Computed values

Q: What does r2SCAN+rVV10 give for Ba2Sn2Bi (space group Cmmm)?
A: The color coordinate L* is 72, the redness (a*) is 3, the b* value is -2 and the colour coordinate C* (CIELAB) is 4.

Task: estimate the DFT (r2SCAN) result for Mn₂VGa (space group Fm3̄m).
Answer: color coordinate L* 74, redness (a*) 2, b* value -2 and colour coordinate C* (CIELAB) 3

Task: estimate the DFT (r2SCAN) result for Zr₅SiBi₃ (space group P6₃/mcm).
Answer: color coordinate L* 77, redness (a*) 1, b* value 5 and colour coordinate C* (CIELAB) 5

Task: estimate the DFT (r2SCAN) result for CaGa₂ (space group Imma).
Answer: color coordinate L* 80, redness (a*) -1, b* value -5 and colour coordinate C* (CIELAB) 5

Q: What does DFT (r2SCAN) give for MgZn6Ga6 (space group Immm)?
A: The color coordinate L* is 94, the redness (a*) is 0.00, the b* value is 0.00 and the colour coordinate C* (CIELAB) is 0.00.

Q: What does DFT (r2SCAN) give for Sr₂FeO₃S (space group P4/nmm)?
A: The color coordinate L* is 57, the redness (a*) is 7, the b* value is 0.00 and the colour coordinate C* (CIELAB) is 7.

Q: What does DFT (r2SCAN) give for Y₂Pt₄Ga₃Ge (space group P4̄m2)?
A: The color coordinate L* is 80, the redness (a*) is -2, the b* value is 14 and the colour coordinate C* (CIELAB) is 14.

Task: estimate the DFT (r2SCAN) result for Sr2CuAu4Ge3 (space group P-4m2).
Answer: color coordinate L* 79, redness (a*) -3, b* value -3 and colour coordinate C* (CIELAB) 4

Task: estimate the DFT (r2SCAN) result for BaSr3Pt8 (space group R3m).
Answer: color coordinate L* 83, redness (a*) -5, b* value 13 and colour coordinate C* (CIELAB) 13

Task: estimate the DFT (r2SCAN) result for Y₄Co₃Ga₁₆ (space group P4/mmm).
Answer: color coordinate L* 81, redness (a*) 0.00, b* value 0.00 and colour coordinate C* (CIELAB) 0.00

Q: What does DFT (r2SCAN) give for Cu₃S₂ (space group Cm)?
A: The color coordinate L* is 47, the redness (a*) is -9, the b* value is -1 and the colour coordinate C* (CIELAB) is 9.

Q: What does DFT (r2SCAN) give for V₅P₂N (space group Pbam)?
A: The color coordinate L* is 81, the redness (a*) is -1, the b* value is 2 and the colour coordinate C* (CIELAB) is 2.

Task: estimate the DFT (r2SCAN) result for ScPd₉In₂ (space group P4/mmm).
Answer: color coordinate L* 83, redness (a*) -5, b* value 0.00 and colour coordinate C* (CIELAB) 5

Q: What does r2SCAN+rVV10 give for CaGa2Sb2 (space group R-3m)?
A: The color coordinate L* is 74, the redness (a*) is -2, the b* value is -3 and the colour coordinate C* (CIELAB) is 4.

Task: estimate the DFT (r2SCAN) result for Ca3MgGa2 (space group P4/mmm).
Answer: color coordinate L* 84, redness (a*) -3, b* value 5 and colour coordinate C* (CIELAB) 5

Task: estimate the DFT (r2SCAN) result for ZnGaSn₂ (space group R3m).
Answer: color coordinate L* 87, redness (a*) 5, b* value -2 and colour coordinate C* (CIELAB) 5

Q: What does DFT (r2SCAN) give for Zr₂AuZn₆ (space group P3̄m1)?
A: The color coordinate L* is 78, the redness (a*) is 3, the b* value is 3 and the colour coordinate C* (CIELAB) is 4.

Q: What does DFT (r2SCAN) give for Ca₃Al₂ (space group C2/c)?
A: The color coordinate L* is 83, the redness (a*) is 0.00, the b* value is 4 and the colour coordinate C* (CIELAB) is 4.

Q: What does DFT (r2SCAN) give for CrRh5Pd2 (space group I4/mmm)?
A: The color coordinate L* is 89, the redness (a*) is 1, the b* value is 2 and the colour coordinate C* (CIELAB) is 2.

Q: What does r2SCAN+U give for rhombohedral perovskite LaNiO₃?
A: The color coordinate L* is 46, the redness (a*) is 8, the b* value is 3 and the colour coordinate C* (CIELAB) is 9.

Task: estimate the DFT (r2SCAN) result for CaNiAl (space group Pnma).
Answer: color coordinate L* 82, redness (a*) -2, b* value -1 and colour coordinate C* (CIELAB) 2

Task: estimate the DFT (r2SCAN) result for Pd₅Ga₂ (space group Pnma).
Answer: color coordinate L* 82, redness (a*) 0.00, b* value 3 and colour coordinate C* (CIELAB) 3

Q: What does DFT (r2SCAN) give for LaRh₆In₅ (space group Cmmm)?
A: The color coordinate L* is 77, the redness (a*) is 0.00, the b* value is 0.00 and the colour coordinate C* (CIELAB) is 0.00.

Q: What does DFT (r2SCAN) give for Ti3TaRu2 (space group P4/mmm)?
A: The color coordinate L* is 81, the redness (a*) is 1, the b* value is 2 and the colour coordinate C* (CIELAB) is 2.